crystal, system, functional, remark, result
amorphous SiO2 surface with a coverage of 4.1 OH/nm², "etch step (*O)3SiF + CF2(g) → (*O)2SiF-CF2-*O (CF2 inserting into the Si-O back bond), at a site with one Si that starts bonded to F at 1.56, O at 1.61, O at 1.62 and O at 1.63 Å, whose 1.61 Å bond breaks, 1.45 nm² cell", HSE06-D3(BJ)//r2SCAN+rVV10, "r2SCAN+rVV10 missed its lab check on barriers; one patch of a glass that a learned potential made; one site of one small amorphous model; the surface is metastable, as it has a lower form", barrier height ΔE‡ above the adsorbed pre-reaction complex 0.58 eV; relative TS energy (separated reactants = 0) 0.21 eV; backward barrier 0.90 eV
Cl-covered Si(001)-2×1, "reaction Ge2H6(g) + Cl* → GeH3* + GeH3Cl(g) (exchange with a surface group; the two bonds swap partners) at a surface Si atom, 2.36 nm² cell", HSE06-D3(BJ)//r2SCAN+rVV10, not checked against measurements, ΔE‡ (from the adsorbed state) 2.37 eV; saddle-point energy relative to the separated reactants 2.06 eV